Simulation summary

We ran PBEsol on the band of the bend of OH bonded to two Al and Zn (mixed with the bend of OH bonded to two Al; the highest in wavenumber of 3 such; one mode per cell) at the reacting site after the step O-SiMe3* + ZnEt2 → O-ZnEt* + SiMe3Et (earlier: SiMe3(NMe2) binds at O-H and loses NMe2 as HNMe2) on hydroxylated α-Al₂O₃(0001) with a bridging OH density of 15.3 nm⁻² (1.4 nm² cell) (remark: not checked against measurements; another conformer than in r2SCAN+rVV10; the product may have lower forms; rough, from few k-points) and found that its sum of the two in-plane components of the infrared intensity per cell is 380 km/mol. When a silicon–oxygen defect pair (Si_Hf–Oᵢ) in ferroelectric orthorhombic hafnium oxide (charge -1, spin 1/2, about C1 symmetry, nucleus: Hf with 8 O at 2.08 to 2.36 Å, 2.13 Å from the atom with the most spin) is calculated with r2SCAN on HSE06 geometries (remark: this charge is never the stable one; the electron may be partly the host's own; the isotropic part lacks core polarization), the A_iso(¹⁷⁷Hf) is -18.1 MHz and the ¹⁷⁷Hf anisotropic hyperfine parameter b (A∥ = a + 2b) is -0.63 MHz. We ran HSE06 on O vacancy with added H near the amorphous HfO₂/amorphous Al₂O₃ interface (5.5 Å into the amorphous HfO2 from interface 1) (remark: one site in one model; a lower structure may be missing; the passivant doesn't stay bonded at the defect; its depth differs with its charge; not checked against measurements) and found that its energy released on binding a free H atom, with the defect in charge state +2 both before and after is 1.13 eV. We ran r2SCAN on the (001) surface of Cu3Sn (space group Pmmn) (D0a structure, axes b < c < a, 19.1 Å slab, relaxed in the 1×1 cell, cut between atomic planes 1.51 Å apart, with Sn outermost on both sides, for the Cu atom 2.48 Å below the outermost atom) and found that its atomic displacement along the outward surface normal from the bulk-truncated position is 0.00 Å, its in-plane displacement from the bulk position is 0.05 Å, its partial charge from Bader analysis is -0.10 e and its minimum Cu-Cu distance is 2.482 Å.